Q: What does r2SCAN+U give for Sr4Mn3O10 (Cmce)?
A: The shear modulus G is 61 GPa and the modulus of elasticity in tension is 156 GPa.

Task: estimate the r2SCAN+rVV10 result for HfZr2O (Pnna).
Answer: shear modulus G 80 GPa and modulus of elasticity in tension 202 GPa

Task: estimate the r2SCAN meta-GGA result for Y2Ir3Al5 (Ibam).
Answer: shear modulus G 60 GPa and modulus of elasticity in tension 158 GPa

Task: estimate the GGA-PBEsol result for Ti4Al (Imma).
Answer: shear modulus G 55 GPa and modulus of elasticity in tension 142 GPa

Q: What does r2SCAN meta-GGA give for L21 Fe2TiSi?
A: The shear modulus G is 171 GPa and the modulus of elasticity in tension is 419 GPa.

Task: estimate the r2SCAN+rVV10 result for CCl2F2 (Fdd2).
Answer: shear modulus G 3 GPa and modulus of elasticity in tension 9 GPa

Task: estimate the r2SCAN+rVV10 result for CdCl2-type NiCl2 (R-3m).
Answer: shear modulus G 18 GPa and modulus of elasticity in tension 46 GPa

Q: What does r2SCAN+rVV10 give for CaNi3RhC (P6/mmm)?
A: The shear modulus G is 64 GPa and the modulus of elasticity in tension is 171 GPa.

Q: What does r2SCAN meta-GGA give for ZnIn2GeN4 (I-42m)?
A: The shear modulus G is 72 GPa and the modulus of elasticity in tension is 188 GPa.

Q: What does r2SCAN meta-GGA give for Ag8Hg3Ge4WO16 (P1)?
A: The shear modulus G is 12 GPa and the modulus of elasticity in tension is 35 GPa.

Task: estimate the r2SCAN meta-GGA result for CuAu2 (I4/mmm).
Answer: shear modulus G 27 GPa and modulus of elasticity in tension 77 GPa

Task: estimate the r2SCAN+rVV10 result for BeCN2 (I-4m2).
Answer: shear modulus G 37 GPa and modulus of elasticity in tension 102 GPa

Task: estimate the r2SCAN+U result for SrV6O11 (Ama2).
Answer: shear modulus G 84 GPa and modulus of elasticity in tension 220 GPa

Q: What does r2SCAN meta-GGA give for Hf24InSi15 (Imm2)?
A: The shear modulus G is 100 GPa and the modulus of elasticity in tension is 245 GPa.

Q: What does r2SCAN+rVV10 give for LiSrBS3 (Pnma)?
A: The shear modulus G is 23 GPa and the modulus of elasticity in tension is 58 GPa.

Task: estimate the r2SCAN meta-GGA result for HfTi2Sn (Cmcm).
Answer: shear modulus G 69 GPa and modulus of elasticity in tension 172 GPa

Q: What does r2SCAN meta-GGA give for LaY3S6 (P21/m)?
A: The shear modulus G is 35 GPa and the modulus of elasticity in tension is 91 GPa.

Q: What does r2SCAN meta-GGA give for SnSb3 (R-3m)?
A: The shear modulus G is 18 GPa and the modulus of elasticity in tension is 46 GPa.

Q: What does r2SCAN meta-GGA give for Er2Ir2Al (Immm)?
A: The shear modulus G is 48 GPa and the modulus of elasticity in tension is 129 GPa.

Q: What does r2SCAN meta-GGA give for 3R-CaSi2 (R-3m)?
A: The shear modulus G is 51 GPa and the modulus of elasticity in tension is 121 GPa.

Q: What does r2SCAN meta-GGA give for Mg3V2O8 (R-3m)?
A: The shear modulus G is 71 GPa and the modulus of elasticity in tension is 179 GPa.

Task: estimate the r2SCAN+rVV10 result for K3Hg8In3 (Immm).
Answer: shear modulus G 9 GPa and modulus of elasticity in tension 24 GPa

Q: What does r2SCAN+rVV10 give for Be2TeSe (P-4m2)?
A: The shear modulus G is 49 GPa and the modulus of elasticity in tension is 119 GPa.

Task: estimate the r2SCAN meta-GGA result for Cu4InP10 (R3m).
Answer: shear modulus G 42 GPa and modulus of elasticity in tension 104 GPa

Q: What does r2SCAN+rVV10 give for K6CdBr8 (Fm-3m)?
A: The shear modulus G is 8 GPa and the modulus of elasticity in tension is 22 GPa.

Q: What does r2SCAN meta-GGA give for Zr6FeAl2 (P-62m)?
A: The shear modulus G is 52 GPa and the modulus of elasticity in tension is 134 GPa.

Task: estimate the r2SCAN meta-GGA result for LuCo2 (P63/mmc).
Answer: shear modulus G 16 GPa and modulus of elasticity in tension 47 GPa

Q: What does r2SCAN meta-GGA give for YZr4N4 (C2/m)?
A: The shear modulus G is 119 GPa and the modulus of elasticity in tension is 297 GPa.

Task: estimate the r2SCAN meta-GGA result for BaGa2SiSe6 (P1).
Answer: shear modulus G 16 GPa and modulus of elasticity in tension 40 GPa

Experiment gives PbTiO3 (P4mm) a Young's modulus of 81 GPa (298 K).
Q: What does r2SCAN+U+rVV10 give for PbTiO3 (R-3)?
A: The shear modulus G is 31 GPa and the modulus of elasticity in tension is 76 GPa.

Task: estimate the r2SCAN meta-GGA result for SrMoN2 (P63/mmc).
Answer: shear modulus G 138 GPa and modulus of elasticity in tension 341 GPa

Task: estimate the r2SCAN meta-GGA result for ordered CdTe0.875S0.125 (F-43m).
Answer: shear modulus G 14 GPa and modulus of elasticity in tension 38 GPa